First-principles data

L10 CoPt in P4/mmm
functional: MEAM (force field)
enthalpy of mixing ΔH_mix with respect to pure Fm-3m cobalt and Fm-3m platinum: -168.8 meV per atom